First-principles data

formula; case; functional; remark; minimum energy thermochemically required for the reaction at 0 K [eV]
the gas-phase dissociative electron attachment e⁻ + Pd(MeCp)(allyl) → Pd(allyl) + MeCp⁻; -; ωB97M-V//ωB97X-D3(BJ); not checked against measurements; 1.38
the gas-phase dissociative electron attachment e⁻ + P(SiMe3)Cl2 → PCl2⁻ + SiMe3; -; B2GP-PLYP-D3(BJ)//ωB97X-D3(BJ); not checked against measurements; 1.37
the gas-phase ion-pair formation e⁻ + Se(NEtMe)2 → Se(NEtMe)⁻ + NEtMe⁺ (rearranged) + e⁻; -; B2GP-PLYP-D3(BJ)//ωB97X-D3(BJ); not checked against measurements; 5.52
gas-phase dissociative electron attachment e⁻ + MoCp(NO) → MoCp⁻ + NO; -; CCSD(T)//ωB97X-D3(BJ); "not checked against measurements; some of this molecule's thresholds have a large triples correction; a ground state's spin is unsure"; 2.45
gas-phase dissociative electron attachment e⁻ + InCl2(hfac) → InCl2⁻ + hfac; hfac: hexafluoroacetylacetonato; PBE0-D3(BJ)//ωB97X-D3(BJ); not checked against measurements; 0.44
formation of the Mn(CO)₅⁺/SiH₃⁻ ion pair in electron collisions with free Mn(SiH₃)(CO)₅ molecules; -; ωB97M-V//ωB97X-D3(BJ); "not checked against measurements; far from the other functionals; the double hybrid and the other functionals disagree"; 8.33
gas-phase dissociative electron attachment e⁻ + Nb(O)HEt2 → Nb(O)Et2 + H⁻; -; B2GP-PLYP-D3(BJ)//ωB97X-D3(BJ); not checked against measurements; 2.51
reaction BCl₂(NiPr₂)(g) + e⁻ → BCl(NiPr₂)(g) + Cl⁻(g); -; r²SCAN-D4//ωB97X-D3(BJ); not checked against measurements; 1.31
gas-phase dissociative electron attachment e⁻ + Nb(tBu)Cl4 → Nb(tBu)Cl3⁻ (rearranged) + Cl; -; PBE0-D3(BJ)//ωB97X-D3(BJ); not checked against measurements; 0.94
gas-phase dissociative electron attachment e⁻ + Ru(acac)2(cod) → Ru(acac)(cod) + acac⁻; acac: acetylacetonato, cod: 1,5-cyclooctadiene; ωB97M-V//ωB97X-D3(BJ); not checked against measurements; 0.28
gas-phase dissociative electron attachment e⁻ + GaCl2(iPr-amd) → GaCl2⁻ + iPr-amd; iPr-amd: N,N'-diisopropylacetamidinato; PBE0-D3(BJ)//ωB97X-D3(BJ); not checked against measurements; 1.19
gas-phase dissociative electron attachment e⁻ + GaBr3(SMe2) → GaBr2(SMe2)⁻ + Br; -; CCSD(T)//ωB97X-D3(BJ); not checked against measurements; 1.14
the gas-phase dissociative electron attachment e⁻ + SiCl3(hfac) → SiCl2(hfac)⁻ + Cl; hfac: hexafluoroacetylacetonato; PBE0-D3(BJ)//ωB97X-D3(BJ); not checked against measurements; 0.20
the gas-phase dissociative ionization e⁻ + Co(CO)2(NO)(NH3) → Co(CO)2(NO) + NH3⁺ + 2 e⁻; -; CCSD(T)//ωB97X-D3(BJ); "not checked against measurements; some of this molecule's thresholds have a large triples correction"; 11.28
gas-phase electron-impact process WF₆·thf + e⁻ → WF₆ + thf⁺ + 2 e⁻; thf: tetrahydrofuran; B2GP-PLYP-D3(BJ)//ωB97X-D3(BJ); not checked against measurements; 9.59
gas-phase electron-impact dissociative ionization e + Fe(OAc)₃ → Fe(OAc)₂⁺ + OAc + 2e; -; r²SCAN-D4//ωB97X-D3(BJ); not checked against measurements; 10.65
gas-phase ion-pair formation e⁻ + MgPhCl → MgCl⁻ + Ph⁺ + e⁻; -; r²SCAN-D4//ωB97X-D3(BJ); not checked against measurements; 9.62
gas-phase dissociative electron attachment e⁻ + CrO2(NEtMe)2 → CrO2(NEtMe)⁻ + NEtMe; -; B2GP-PLYP-D3(BJ)//ωB97X-D3(BJ); "not checked against measurements; the double hybrid and the other functionals disagree"; 2.18
the gas-phase dissociative electron attachment e⁻ + Zr(OMe)4(PH3) → Zr(OMe)4⁻ + PH3; -; PBE0-D3(BJ)//ωB97X-D3(BJ); not checked against measurements; 0.60
gas-phase dissociative ionization e⁻ + Rh(NMe2)2 → Rh(NMe2) + NMe2⁺ (rearranged) + 2 e⁻; -; r²SCAN-D4//ωB97X-D3(BJ); not checked against measurements; 8.73
gas-phase ion-pair formation e⁻ + SbH(tBu)2 → Sb(tBu)2⁺ + H⁻ + e⁻; -; ωB97M-V//ωB97X-D3(BJ); not checked against measurements; 9.04
gas-phase dissociative ionization e⁻ + LaCl2(NEtMe) → LaCl2⁺ + NEtMe + 2 e⁻; -; CCSD(T)//ωB97X-D3(BJ); not checked against measurements; 9.82
gas-phase dissociative electron attachment e⁻ + Ru(allyl)Br(CO) → RuBr(CO) + allyl⁻; -; CCSD(T)//ωB97X-D3(BJ); "not checked against measurements; some of this molecule's thresholds have a large triples correction; a ground state's spin is unsure"; 3.03
gas-phase ion-pair formation e⁻ + TeMe(OtBu) → Te(OtBu)⁺ + CH3⁻ + e⁻; -; r²SCAN-D4//ωB97X-D3(BJ); not checked against measurements; 9.96
gas-phase ion-pair formation e⁻ + Ti(GeH3)(NMe2)3 → Ti(NMe2)3⁺ + GeH3⁻ + e⁻; -; ωB97M-V//ωB97X-D3(BJ); not checked against measurements; 6.49
gas-phase dissociative electron attachment e⁻ + MnCp(CO)2(CNMe) → MnCp(CO)2⁻ + CNMe; CNMe: methyl isocyanide; B2GP-PLYP-D3(BJ)//ωB97X-D3(BJ); "not checked against measurements; the double hybrid and the other functionals disagree; spin-contaminated"; 2.25
gas-phase ion-pair formation e⁻ + ZrH(iPr)3 → ZrH(iPr)2⁺ (rearranged) + iPr⁻ + e⁻; -; ωB97M-V//ωB97X-D3(BJ); not checked against measurements; 8.24
gas-phase dissociative ionization e⁻ + GaF3(OMe2) → GaF3 + Me2O⁺ + 2 e⁻; -; CCSD(T)//ωB97X-D3(BJ); not checked against measurements; 11.28
gas-phase dissociative electron attachment e⁻ + Fe(dmbd)(CO)3 → Fe(dmbd)(CO)2⁻ + CO; dmbd: 2,3-dimethylbutadiene; B2GP-PLYP-D3(BJ)//ωB97X-D3(BJ); "not checked against measurements; the double hybrid and the other functionals disagree; spin-contaminated"; 1.64
dissociative electron ionisation of isolated Y(OAc)₃ (products: Y(OAc)₂, rearranged OAc⁺, 2 e⁻); -; ωB97M-V//ωB97X-D3(BJ); not checked against measurements; 13.87
the gas-phase dissociative ionization e⁻ + MnCp(CO)(N2) → MnCp(CO) + N2⁺ + 2 e⁻; -; B2GP-PLYP-D3(BJ)//ωB97X-D3(BJ); "not checked against measurements; a ground state's spin is unsure; spin-contaminated"; 16.01
gas-phase dissociative ionization e⁻ + Pt(CO)3(NMe3) → Pt(CO)3 + NMe3⁺ + 2 e⁻; -; PBE0-D3(BJ)//ωB97X-D3(BJ); not checked against measurements; 7.98